Simulation summary

Q: What does r2SCAN give for Na$_{\mathrm{Zn}}$-H$_{\mathrm{i}}$ in wurtzite zinc monoxide (No. 186) (charge 0, atom: O with 3 Zn at 1.92 Å and 1 Na at 2.18 Å, 2.2 Å from the defect)?
A: The net Bader charge on O in the ground state is -1.29 e and the O Bader charge variation ΔQ with respect to the perfect lattice is -0.02 e.

Task: estimate the HSE06 ΔSCF on r2SCAN+rVV10 geometries result for a B atom (bonded to 3 Cl, and to O of the surface) of intact adsorbed BCl3 on amorphous Al$_{2}$O$_{3}$ surface at a coverage of 7.2 F atoms per nm² (surface concentration Γ = 0.90 nm⁻²) (remark: not checked against measurements; one small patch, and a learned potential made the glass; the surface is metastable, as it has a lower form; partly dissociated, with a bond stretched by over 18%; at best metastable, as a reacted form is lower; a bond of the surface opens).
Answer: B 1s XPS peak shift in binding energy, referenced to B with 3 bonded Cl neighbours in BCl$_{3}$ vapour -0.54 eV

Task: estimate the scalar-relativistic CCSD(T) result for a single gas-phase pair of neutral B and Te atoms (ΔE = E$_{pair}$ − ΣE_atom, lowest electronic state identified) (remark: not checked against measurements).
Answer: potential energy of interaction with the atoms 1.6 Å apart -1.066 eV and potential energy of interaction with the atoms 1.8 Å apart -3.413 eV

Q: What does HISS give for the nitrogen-on-oxygen substitutional defect in amorphous indium-gallium-zinc oxide (In:Ga:Zn molar ratio of 3:2:1) (3-fold O site, pre-defect distances 1.85/1.88 Å to Ga and 2.20 Å to In) (remark: a learned potential made the glass; not checked against measurements, and a related check on crystals missed; one site in one model)?
A: The E$_{c}$ − ε(+/-) is 1.07 eV and the ε(+/-) − E$_{v}$ is 2.30 eV.

Q: What does LAK with a full core hole on r2SCAN geometries give for an O atom (of a hydroxyl; neighbours Zn at 1.96 Å (which has 4 O), In at 2.17 Å (6 O); H at 0.983 Å; 0.98 Å from the defect) at interstitial H (charge +1; as a hydroxyl; nearest metals Zn at 2.3 Å, Ga at 2.4 Å, In at 2.5 Å, In at 2.8 Å and Zn at 3.0 Å) in amorphous InGaZnO4 (cooled at 3 K/ps) (1 eV broadening, energy scale calibrated to ZnO's measured peak) (remark: not checked against measurements; a learned potential made the glass; includes a lasting rearrangement of the glass)?
A: The peak absorption cross section at the oxygen K edge (1st peak out of 2) is 1.07 Mb and the O K-edge XAS peak cross-section (peak 2 of 2) is 1.58 Mb.

Q: What does HSE06 on r2SCAN geometries give for an O atom (bonded to 4 Zn; to 1 In and 3 Zn without the defect; 1.86 Å from the defect) at an O vacancy holding one H (charge +1; as H on metal; the missing O was bonded to 1 In and 4 Zn; nearest metals Zn at 1.8 Å, Zn at 2.2 Å, In at 2.2 Å, Zn at 2.6 Å and Zn at 2.7 Å) in amorphous In-Zn-O with In:Zn = 1:5 (remark: such values missed their lab check; a learned potential made the glass)?
A: The ¹⁷O quadrupolar coupling constant C_Q is -2.81 MHz.

Task: estimate the r2SCAN result for C trapped at a vacancy of Si in CoSi (cobalt monosilicide) (No. 198) (C–Co coordination number 7, E$_{f}$(V_Si) included, reference states: diamond and elemental Si) (remark: not checked against measurements).
Answer: energy of solution ΔE$_{sol}$ (ZPE not included) 4.06 eV

Task: estimate the HSE06 result for tantalum substituting for molybdenum next to one hydrogen adatom in free-standing monolayer 2H-MoSe$_{2}$ (remark: the same atoms are lower as another defect; such sites, shapes and spins missed their lab check).
Answer: net spin magnetic moment (q = 0) 0.0 Bohr magnetons, d(Ta–H) to the nearest neighbour at q = 0 1.91 Å, Bader charge on Ta (q = 0) 1.61 e, d(H–Se) to the nearest neighbour at q = 0 1.65 Å, Bader charge on H (q = 0) -0.08 e and net spin magnetic moment (q = -1) 1 Bohr magnetons

Q: What does HSE06 give for missing O atom near the interface of amorphous HfO$_{2}$ with amorphous InGa$_{3}$Zn$_{2}$O$_{8}$ (at a depth of 2.0 Å in amorphous HfO$_{2}$ from interface 1, with 3 Hf and 1 Zn nearest neighbors) (remark: one site in one model; a charge may be bound only by the small cell)?
A: The net spin moment, q = +1 is 1 Bohr magnetons, the d$_{min}$(Hf-Zn) across the vacancy, q = +1 is 3.23 Å and the Hirshfeld spin population of the most spin-polarized atom, Hf, charge state +1 is 0.22 Bohr magnetons.

Q: What does rev-vdW-DF2 give for CHNH$_{2}$* → CNH$_{2}$* + H* on the Si/Ti-terminated C54-TiSi$_{2}$(131) surface (lattice parameters a < b < c) (remark: this method missed its lab check)?
A: The activation energy (E$_{a}$) relative to the adsorbed reactant state is 0.74 eV.

Q: What does PBEsol on HSE06 geometries give for a regular Si-Si bond with added Cl (charge -1; 1.1 Å into the Si from the interface; nearest its centre are Si at 0.6 Å, O at 1.0 Å and O at 1.7 Å) in a stack of Si(001) with an overlayer of SiO$_{2}$ (model 2) (remark: atoms' shifts narrowly missed their lab check; one small model of the interface; the passivant doesn't stay bonded at the defect)?
A: The initial-state contribution to the defect-induced Si 2p binding-energy shift of an atom 4.8 Å from the defect's center is -0.40 eV, the initial-state contribution to the defect-induced Si 2p binding-energy shift of an atom 5.0 Å from the defect's center is -0.36 eV, the initial-state contribution to the defect-induced O 1s binding-energy shift of an atom 5.3 Å from the defect's center is -0.61 eV, the initial-state contribution to the defect-induced Si 2p binding-energy shift of an atom 5.5 Å from the defect's center is -0.43 eV, the initial-state contribution to the defect-induced Si 2p binding-energy shift of an atom 5.6 Å from the defect's center is -0.40 eV and the initial-state contribution to the defect-induced O 1s binding-energy shift of an atom 5.9 Å from the defect's center is -0.49 eV.

Q: What does HSE06//r2SCAN+rVV10 give for bare buckled-dimer Si(100), p(2×2) cell, following bromine adsorption to 10.2 × 10¹⁴ cm⁻² (1.18 nm² surface cell) (remark: a rebuilt layer, which a real surface needn't reach; r2SCAN+rVV10 missed its lab check on level shifts)?
A: The highest occupied energy level of the slab with respect to vacuum is -6.47 eV and the lowest empty electronic level of the slab, measured from vacuum is -4.45 eV.